## Co7Ge3Si3Zr4 [R3m], neutral Si-on-Co antisite (6-fold site), supercell size: 34 atoms
optPBE-vdW results
electronic DOS in a window of about ±0.4 eV centered on the Fermi energy: 0.653 states/eV per atom

## NbS8Ta2W [P3m1], neutral W vacancy, supercell size: 48 atoms
MN12-SX results
remark: doubtful: the cells may differ in a second way, such as a distortion that only some of them made, so their differences needn't come from the stated change
electronic DOS in a window of about ±0.4 eV centered on the Fermi energy: 0.423 states/eV per atom

## AuCaZn3 [C2/c]
vdW-DF2 results
electronic DOS in a window of about ±0.4 eV centered on the Fermi energy: 0.448 states/eV per atom

## GaScZn2 [P4/mmm], neutral Ga vacancy, supercell size: 32 atoms
DFT-PBEsol results
electronic DOS in a window of about ±0.4 eV centered on the Fermi energy: 0.557 states/eV per atom

## La2Ag3CuAl4 [C222]
DFT-PBEsol results
electronic DOS in a window of about ±0.4 eV centered on the Fermi energy: 0.622 states/eV per atom

## Al3IrSc4 [Pmmm], neutral Al vacancy (next to 6 Al and 8 Sc), supercell size: 32 atoms
DFT-HSE06 results
electronic DOS in a window of about ±0.4 eV centered on the Fermi energy: 0.326 states/eV per atom

## MoRh9Ta2 [P4/mmm], neutral Rh vacancy (site 2 of 4), supercell size: 48 atoms
DFT-HSE06 results
electronic DOS in a window of about ±0.4 eV centered on the Fermi energy: 0.429 states/eV per atom

## La2Mg3Zn3 [R3m], neutral Zn vacancy (site 1 of 3), supercell size: 32 atoms
TM results
electronic DOS in a window of about ±0.4 eV centered on the Fermi energy: 0.472 states/eV per atom

## niobium monosulfide (NbS) [P-3m1], Sn-for-Nb substitution, 1 out of 18
GFN1-xTB (tight binding) results
remark: doubtful: it relaxed to a cell whose proportions differ from the given one's by over 8%
electronic DOS in a window of about ±0.4 eV centered on the Fermi energy: 1.539 states/eV per atom

## AlSc2Y [P4/mmm], neutral Al-on-Sc antisite, supercell size: 32 atoms
DFT-PBEsol results
electronic DOS in a window of about ±0.4 eV centered on the Fermi energy: 1.137 states/eV per atom

## GeTi3 [Pm-3n], neutral Ti-on-Ge antisite, supercell size: 32 atoms
HISS results
electronic DOS in a window of about ±0.4 eV centered on the Fermi energy: 0.890 states/eV per atom

## AuBi2Cu5Sn4 [P3m1], Sb-for-Bi substitution (next to 6 Cu), 1 out of 6
r2SCAN+SOC results
electronic DOS in a window of about ±0.4 eV centered on the Fermi energy: 0.383 states/eV per atom

## CGeSi2 [Pm], neutral Si vacancy (site 8 of 8), supercell size: 32 atoms
r2SCAN+SOC results
electronic DOS in a window of about ±0.4 eV centered on the Fermi energy: 0.138 states/eV per atom

## D0c AlPt3
sX-LDA results
electronic DOS in a window of about ±0.4 eV centered on the Fermi energy: 0.405 states/eV per atom

## Mn3Sn [P63/mmc], As-for-Sn substitution, 1 out of 6
AM05 results
electronic DOS in a window of about ±0.4 eV centered on the Fermi energy: 1.233 states/eV per atom
spin polarisation of the electronic states near the Fermi level: 31.15 %
total magnetic moment per cell: 29.72 μB
maximum local spin moment: 1.724 μB

## ZrTi2SnSe8 [C2/m], neutral Se vacancy (next to 1 Sn, 1 Ti and 1 Zr), 36-atom cell
HSE06+D3(BJ) results
electronic DOS in a window of about ±0.4 eV centered on the Fermi energy: 0.062 states/eV per atom